Computed values

Calculations on Ga2BeO4 in Pnma, orthorhombic with r2SCAN meta-GGA yield a formation energy of -2.30 eV per atom.